With DFT (r2SCAN), we obtain for Ta4NiMg3Bi2La2Sr4O24 in P-1 a shear modulus μ of 77 GPa and a tensile modulus of 197 GPa.